DFT results

Q: What does rev-vdW-DF2 give for an ordered monolayer of the phosphonic acid C6H7O3P (R-PO(OH)2 → RPO3* + H2, R = phenyl) on bare (111)-oriented copper surface (packing density 3.64 molecules/nm², 1 per supercell) (remark: this kind of calculation missed its lab check; such tilts were far too large)?
A: The tail tilt angle θ from the surface normal is 24 deg.

Task: estimate the rev-vdW-DF2 result for an ordered monolayer of the sulfonic acid C10H5F17O3S (R-SO3H → RSO3* + ½ H2, R = 1H,1H,2H,2H-perfluorodecyl) on bare (110)-oriented tungsten surface (packing density 3.54 molecules/nm², 1 per supercell) (remark: this kind of calculation missed its lab check; such tilts were far too large).
Answer: tail tilt angle θ from the surface normal 31 deg

Task: estimate the rev-vdW-DF2 result for an ordered monolayer of the alkyne C12H5F17 (R-C≡CH → RCC* + ½ H2, R = 1H,1H,2H,2H-perfluorodecyl) on bare (110)-oriented molybdenum surface (packing density 3.58 molecules/nm², 1 per supercell) (remark: this kind of calculation missed its lab check; such tilts were far too large).
Answer: tail tilt angle θ from the surface normal 24 deg